{"compound": "H2* on PhEt-covered Mo(110) (1.1 PhEt nm⁻²)", "system": "1.75 nm² cell, PhEt: ethylbenzene", "method": "rev-vdW-DF2", "remark": "this method missed its lab check on clean surfaces; it may split as it lands", "adsorption energy (negative if bound) [eV]": -0.39}
{"compound": "[Fe(NH3)5(H2O)]²⁺(aq)", "system": "octahedral, quintet", "method": "B3LYP-D4/C-PCM with no outer waters", "highest harmonic wavenumber [cm-1]": 3840}
{"compound": "the gas-phase reaction MoO2Br2 + Si(NH2)4 → MoO(NHSi(NH2)3)(OH)Br2", "system": "second reactant: a molecular model of an amino group; surface modeled: silicon nitride", "method": "ωB97M-V//ωB97X-D3(BJ) (ωB97X-V for some structures)", "remark": "another of the model's groups binds in the highest saddle, which may lie too low", "Eckart tunneling factor at the highest transition state (100 °C)": 2.2, "Eckart tunneling factor at the highest transition state (200 °C)": 1.6, "Eckart tunneling factor at the highest transition state (300 °C)": 1.4, "Eckart tunneling factor at the highest transition state (400 °C)": 1.3}
{"compound": "breakdown of Al(CH3)Cl2 already adsorbed on rhodium (111) into AlCl2* and CH3*", "method": "r2SCAN+rVV10//rev-vdW-DF2", "remark": "this method puts whole depositions too far uphill; the slab's lower magnetic state isn't used", "reaction energy (each species adsorbed separately) [eV]": -0.17}
{"compound": "tetragonal AuTl2", "space_group": "I4/mcm, tetragonal", "system": "r2SCAN structure", "method": "HSE06 + Boltzmann transport with a constant relaxation time", "remark": "the same calculation in r2SCAN missed its lab check on Hall coefficients for a constant mean free path", "ordinary weak-field Hall coefficient at 295 K (negative if electron-like) (field along a) [×10⁻¹⁰ m³/C]": -4.21, "ordinary weak-field Hall coefficient at 295 K (negative if electron-like) (field along c) [×10⁻¹⁰ m³/C]": -0.763, "ordinary weak-field Hall coefficient at 295 K (negative if electron-like) (averaged over directions) [×10⁻¹⁰ m³/C]": -3.06}
{"compound": "HfCp(NMe2)3 adsorbed on hydroxylated wurtzite ZnO(10-10), with 3.0 terminal OH, 3.0 bridging OH and 3.0 H2O per nm²", "system": "coverage 0.75 per nm², intact", "method": "ωB97M-V//r2SCAN+rVV10", "remark": "not checked against measurements; at best metastable, as a reacted form is lower in r2SCAN+rVV10", "adsorption energy (negative if bound) [eV]": -1.01}
{"compound": "monoclinic IGZO", "space_group": "P2/m, monoclinic", "system": "Ag_{Ga}, with its cations ordered, net spin 1 μB at charge -1 and 0 μB at charge -2", "method": "HISS", "remark": "such values missed their lab check", "emission width at 0 K (hole capture at charge -2) [eV]": 0.50}
{"compound": "an isolated pair of neutral Li and Cr atoms", "system": "lowest electronic state found", "method": "scalar-relativistic r2SCAN", "highest occupied orbital energy (1.3 Å apart) [eV]": -4.12, "highest occupied orbital energy (1.4 Å apart) [eV]": -3.93, "highest occupied orbital energy (1.5 Å apart) [eV]": -3.80, "highest occupied orbital energy (1.6 Å apart) [eV]": -3.71, "highest occupied orbital energy (1.8 Å apart) [eV]": -3.60, "highest occupied orbital energy (2 Å apart) [eV]": -3.54}
{"compound": "the aqueous cleavage of the Zn-O bond of Zn(OH)(H2O)2-OZn(OH)(H2O)2 (a cluster model of an oxide of In, Ga, Zn or Sn, such as IGZO or ITO) by H2SO4", "system": "3 further explicit waters, etchant at 1 mol/L, its parts already together, a path on which the metal first binds the new group", "method": "r2SCAN-D4/SMD//B3LYP-D4", "remark": "this method missed its lab check; the metal has fewer neighbors than in many solids, so may react far more easily than its film; the metal may hold too few waters; ωB97M-V's barriers on metals are below measured ones; forms with a further bridge, which can be much lower, were left out", "Gibbs energy barrier at 25 °C (largest rise from the reactants or any minimum reached first) [kJ/mol]": 33.9, "log10 of the Eyring rate per bond in s⁻¹ (25 °C, 1 mol/L of preassociated etchant)": 6.9}
{"compound": "amorphous Si36N22C28H54 (SiCN:H, [H] = 39 at.%)", "system": "reaction Si-N + HCl → Si-Cl + H-N of one molecule with one Si-N bond, at one 1.77 Å bond picked as typical, with the attacked Si bonded to 1 N and 3 C, and the leaving N to 3 Si at angles of 113° and 119° to the bond", "method": "r2SCAN on r2SCAN+rVV10 geometries", "remark": "barely checked against measurements; the glass is a bond-switching model; probably about 0.2 eV too low, to judge by coupled cluster on molecules; the highest of 2 saddles", "transition-state energy (relative to the free gas and the empty glass) [eV]": 1.37, "activation barrier (from the molecule's lowest state beside the bond) [eV]": 1.56}
{"compound": "gaseous CaCl2", "system": "name: calcium dichloride", "method": "binary-encounter-Bethe (BEB) theory on Hartree-Fock orbitals with an ωB97M-V threshold", "remark": "not checked against measurements", "electron-impact ionization rate coefficient (Maxwellian electrons, kT = 2 eV) [m³/s]": 3.2e-16, "electron-impact ionization rate coefficient (Maxwellian electrons, kT = 3 eV) [m³/s]": 2.8e-15, "electron-impact ionization rate coefficient (Maxwellian electrons, kT = 5 eV) [m³/s]": 1.8e-14, "electron-impact ionization rate coefficient (Maxwellian electrons, kT = 10 eV) [m³/s]": 8.4e-14}
{"compound": "gaseous CH3CHCHC(CH3)O", "system": "10 Pa in 100 Pa of N2", "method": "unimolecular rate theory on ωB97M(2)//PBE0-D3(BJ)", "remark": "the same calculation in ωB97M-V missed its lab check on main-group rates; faster routes may be missing", "log10 of an upper bound on the total one-step unimolecular decomposition rate in s⁻¹ (100 °C)": -31.1, "log10 of an upper bound on the total one-step unimolecular decomposition rate in s⁻¹ (200 °C)": -20.5, "log10 of an upper bound on the total one-step unimolecular decomposition rate in s⁻¹ (300 °C)": -13.6, "log10 of an upper bound on the total one-step unimolecular decomposition rate in s⁻¹ (400 °C)": -8.7, "temperature at which an upper bound on the total one-step unimolecular decomposition rate reaches 0.01 s⁻¹ [°C]": 615}